{"compound": "aqueous conversion of [Ca(C6H4O2)(H2O)6] (capped octahedral, singlet, ligand bound by 1 phenolic O) to [Ca(C6H4O2)(H2O)7] (square antiprismatic, singlet, ligand bound by 1 phenolic O)", "system": "balanced by liquid water; ligand, in any protonation state: catecholate", "method": "r2SCAN-D4/SMD//B3LYP-D4 with no outer waters", "remark": "not checked against measurements", "standard-state Gibbs free energy change (25 °C) [kJ/mol]": 2.2}
{"compound": "aqueous conversion of [Cu(CH3O3S)(H2O)5]⁺ (octahedral, doublet, ligand bound by 1 sulfuryl O) to [Cu(CH3O3S)(H2O)3]⁺ (square planar, doublet, ligand bound by 1 sulfuryl O)", "system": "balanced by liquid water; ligand, in any protonation state: methanesulfonate", "method": "LC-ωPBE-D3(BJ)/SMD//B3LYP-D4 with no outer waters", "remark": "not checked against measurements", "standard-state Gibbs free energy change (25 °C) [kJ/mol]": 9.7}
{"compound": "aqueous conversion of [La(C3H2O4)(H2O)8]⁺ (capped square antiprismatic, singlet, ligand bound by 1 carboxyl O) to [La(C3H2O4)(H2O)6]⁺ (square antiprismatic, singlet, ligand bound by 2 carboxyl O)", "system": "balanced by liquid water; ligand, in any protonation state: malonate", "method": "ωB97M-V/SMD//B3LYP-D4 with no outer waters", "remark": "not checked against measurements", "standard-state Gibbs free energy change (25 °C) [kJ/mol]": -13.0}
{"compound": "aqueous conversion of [Sn(C2H8NO)(OH)(H2O)3]²⁺ (roughly square pyramidal, singlet, ligand bound by 1 alcohol OH, protonated at amine N and coordinated alcohol O) to [Sn(C2H8NO)(OH)(H2O)2]²⁺ (seesaw, singlet, ligand bound by 1 alcohol OH, protonated at amine N and coordinated alcohol O)", "system": "balanced by liquid water; ligand, in any protonation state: ethanolamine", "method": "LC-ωPBE-D3(BJ)/SMD//B3LYP-D4 with no outer waters", "remark": "not checked against measurements", "standard-state Gibbs free energy change (25 °C) [kJ/mol]": -2.4}